Simulation summary

PBE+D3(BJ) run on rhombohedral ordered Ga0.25Al0.75P0.25As0.75(11-20) (R3m, rhombohedral), 6.0 Å thin film finished: ionisation energy = 5.24 eV
PET-OMat-S (machine-learned potential) run on InGaAs2 (P3m1) finished: volume per atom = 26.8 A^3/atom
r2SCAN+rVV10 run on monoclinic MoTiPdS6 (Cm, monoclinic) finished: volume per atom = 18.4 A^3/atom
MACE-MPA-0 (machine-learned potential) run on RhSn (P213), (001) surface, 7.6 Å film finished: surface energy per unit area = 0.92 J/m^2